Computed values

When the reaction MoOCl4(g) → Mo(s) + 2 Cl2(g) + 1/2 O2(g) is calculated with optB88-vdW//rev-vdW-DF2 (remark: this method missed its lab check, putting depositions too far uphill), the reaction energy from total electronic energies is 6.89 eV, the free energy of reaction, ΔG_r, at 200 °C and a partial pressure of 1 bar for each gas is 5.90 eV, the free energy of reaction, ΔG_r, at 300 °C and a partial pressure of 1 bar for each gas is 5.70 eV and the free energy of reaction, ΔG_r, at 400 °C and a partial pressure of 1 bar for each gas is 5.51 eV.
We ran HSE06//r2SCAN+rVV10 on monolayer MoS2, after adsorbing 8.6 H per nm² (1.40 nm² cell) (remark: a rebuilt layer, which a real surface needn't reach) and found that its E_VBM − E_vac of the slab is -5.15 eV and its conduction band minimum of the slab relative to vacuum is -4.37 eV.
We ran rev-vdW-DF2 on the reaction IrCl(CO)3(g) + 1/2 SiH(CH3)3(g) → Ir(s) + 1/2 SiCl(CH3)3(g) + 3 CO(g) + 1/2 HCl(g) (remark: this method missed its lab check, putting depositions too far uphill) and found that its reaction energy from total electronic energies is 1.42 eV, its free energy of reaction, ΔG_r, at 200 °C and a partial pressure of 1 bar for each gas is -0.33 eV, its free energy of reaction, ΔG_r, at 300 °C and a partial pressure of 1 bar for each gas is -0.66 eV and its free energy of reaction, ΔG_r, at 400 °C and a partial pressure of 1 bar for each gas is -0.98 eV.
When the reaction Mo(NtBu)2(NMe2)2 → Mo(NtBu)2(NMe2)* + NMe2* (Mo(NtBu)2(NMe2)2 = bis(tert-butylimido)bis(dimethylamido)molybdenum) at a full inhibitor layer of acetylacetone (enol) (bound by Hacac → C5H7O2* + ½ H2; 3.4 per nm²), less one molecule per cell, on clean TiN(100) (1.78 nm² cell, gas at 10 Pa) is calculated with transition-state theory on optB88-vdW//r2SCAN+rVV10 (remark: not checked against measurements; an unconfirmed saddle; with estimated vibrations), the Arrhenius activation energy at 250 °C, relative to the adsorbed state is 2.36 eV, the log10 of the forward rate constant from the adsorbed state (s⁻¹) at 250 °C is -14.2 and the log10 of the probability of reaction per gas-surface collision at 250 °C is -25.3.
When a PKA on the Ge sublattice of cubic Ge (germanium) [Fd-3m] (bonded to 4 Ge, 144-atom cell at 0 K, kicked about 3° off [100], 52° from pointing at a bonded neighbour, on a line that passes 1.9 Å from the Ge atom 1.5 Å ahead, one trajectory after a recoil of 17.2 eV) is calculated with r2SCAN molecular dynamics, the displacement of the primary knock-on atom from its lattice site at 6.33 fs is 0.42 Å, the displacement of the primary knock-on atom from its lattice site at 8.05 fs is 0.54 Å, the displacement of the primary knock-on atom from its lattice site at 11.58 fs is 0.76 Å, the displacement of the primary knock-on atom from its lattice site at 19.16 fs is 1.20 Å, the displacement of the primary knock-on atom from its lattice site at 27.49 fs is 1.65 Å and the displacement of the primary knock-on atom from its lattice site at 40.62 fs is 2.32 Å.
We ran r²SCAN on substitutional fluorine on the oxygen site (F_O) in alpha-quartz silicon dioxide [P3221] (charge -1) and found that its Bader atomic charge at a single Si site (distance to defect centre: 1.2 Å) is 2.87 e, its Bader atomic charge at a single Si site (distance to defect centre: 2.0 Å) is 2.08 e, its Bader atomic charge at a single O site (distance to defect centre: 2.2 Å) is -1.61 e, its Bader atomic charge at a single O site (distance to defect centre: 2.4 Å) is -1.61 e, its Bader atomic charge at a single O site (distance to defect centre: 2.6 Å) is -1.62 e and its Bader atomic charge at a single O site (distance to defect centre: 2.9 Å) is -1.61 e.
When bond scission in adsorbed AlH(N(CH3)3) yielding the adsorbates AlH and N(CH3)3 on the Pt(111) facet is calculated with r2SCAN+rVV10//rev-vdW-DF2 (remark: this method puts whole depositions too far uphill; a pose with a barely broken bond is lower), the surface reaction energy ΔE, each adsorbate in its own cell is -0.27 eV.
We ran ωB97M-V//ωB97X-D3(BJ) on gaseous ZrMe(OMe) (name: methoxo(methyl)zirconium) (remark: not checked against measurements) and found that its negative-ion vertical detachment energy is 0.72 eV.